{"compound": "an adatom of F on free-standing monolayer WS2 (2H) under 4% biaxial tension", "method": "r²SCAN+rVV10", "most stable charge state for EF at midgap [e]": 0.00}